Computed values

compound & case & theory & remark & result \\
\hline
bare Pt(111) & ordered monolayer of the sulfonic acid C6H6O3S (R-SO3H → RSO3* + ½ H2, R = phenyl), 3.75 molecules per nm², 1 per cell & rev-vdW-DF2 & this kind of calculation missed its lab check; such changes were mostly too negative; includes a rearrangement of the surface & work-function modification Δϕ due to the coating -2.74 eV \\
In vacancy close to the interface between Al$_{2}$O$_{3}$ and the cation-terminated (001) surface of In$_{0.5}$Ga$_{0.5}$As & 0.3 Å deep in In$_{0.5}$Ga$_{0.5}$As from its bottom cation-terminated (001) interface with Al$_{2}$O$_{3}$ (interface 2), site with 2 As and 3 O nearest neighbors & TASK & one site in one model; the defect moves or rebonds away from this site; includes a wider rearrangement of the stack; not converged with the cell's size; the same calculation in HSE06 missed its lab check & effective electron correlation energy, U_eff, of the defect in charge state +1 1.96 eV; effective electron correlation energy, U_eff, of the defect in charge state 0 -1.18 eV \\
SrTiO$_{3}$ glass & reaction Sr-O + HCl → Sr-Cl + H-O of one molecule with one Sr-O bond, site picked for a low product: 2.44 Å bond, attacked Sr coordinated by 7 O, leaving O coordinated by 1 Ti and 3 Sr at 100°, 105°, 111° to the bond & rev-vdW-DF2 on r2SCAN+rVV10 geometries & the same calculation in r2SCAN+rVV10 missed its lab check on reaction energies; a learned potential made the glass; other bonds change too; the search is unsure in glasses with a metal; the molecule splits at another bond first; the attacked bond doesn't fully break & Δ$_{r}$E relative to the infinitely separated molecule and glass, negative if exoergic -1.77 eV \\
gas-phase reaction between WF$_{6}$ and SiHCl yielding the insertion product W(SiHClF)F$_{5}$ & - & transition-state theory with Eckart tunneling on CCSD(T)//ωB97X-D3(BJ) & the same calculation in ωB97M-V missed its lab check on rates; may be far slower at low pressure; its basis overbinds saddles with such heavy atoms, so the barrier is probably too low & common logarithm of the high-pressure limiting rate coefficient in cm³ molecule⁻¹ s⁻¹ at 100 °C -18.3; common logarithm of the high-pressure limiting rate coefficient in cm³ molecule⁻¹ s⁻¹ at 200 °C -17.3; common logarithm of the high-pressure limiting rate coefficient in cm³ molecule⁻¹ s⁻¹ at 300 °C -16.6; common logarithm of the high-pressure limiting rate coefficient in cm³ molecule⁻¹ s⁻¹ at 400 °C -16.1 \\
gallium(III) phosphide & defect pair of oxygen incorporated on the phosphorus sublattice and zinc incorporated on the gallium sublattice ($\mathrm{O_{P}}$–$\mathrm{Zn_{Ga}}$), charge -1, spin 1/2, about Cs symmetry, nucleus: P with 4 Ga at 2.35 to 2.38 Å, 2.38 Å from the atom with the most spin, mean of 2 alike & DD-PBE0 on HSE06 geometries & this charge is never the stable one & integrated spin magnetization in the atom's Voronoi volume 0.059 electrons \\
amorphous SiO$_{2}$ surface with 4.1 fluorine atoms per square nanometer & etch step (*O)3SiF + HCl(g) → (*O)2SiClF + *OH (HCl breaking the Si-O back bond), site: Si, initial bonds: F 1.56 Å, O 1.61 Å, O 1.62 Å, O 1.64 Å, bond broken: 1.64 Å, cell area: 1.45 nm² & HSE06-D3(BJ)//r2SCAN+rVV10 & r2SCAN+rVV10 missed its lab check on barriers; one patch of a glass that a learned potential made; one site of one small amorphous model; the surface is metastable, as it has a lower form & E$_{a}$ (from the adsorbed state) 1.54 eV; TS energy relative to isolated reactants 1.22 eV; back-reaction barrier 1.95 eV; overall energy barrier (largest rise from any state to a later one) 1.54 eV \\
aluminum nitride & palladium incorporated on the aluminum sublattice ($\mathrm{Pd_{Al}}$), charge +2, spin 1/2, about Cs symmetry, nucleus: Al with 4 N at 1.86 to 1.90 Å, 3.21 Å from the atom with the most spin, mean of 2 alike & r2SCAN on HSE06 geometries & the isotropic part lacks core polarization & ²⁷Al Fermi contact coupling A$_{iso}$ -2.38 MHz; ²⁷Al anisotropic hyperfine constant b (A∥ = a + 2b) 1.59 MHz \\
β-Si3N4(0001) with 6.0 NH2 and 6.0 NH per nm² & Cl atom (in a molecule with no bond to the surface; bonded to Cl; accepting an H bond from N) of intact adsorbed Cl2, coverage 0.67 per nm² & r2SCAN+rVV10 & - & bonded Cl–Cl distance 2.20 Å; hydrogen-bond distance to the H of the donor N–H group 2.42 Å; vertical distance above the highest heavy atom of the adsorbate-free surface 1.2 Å \\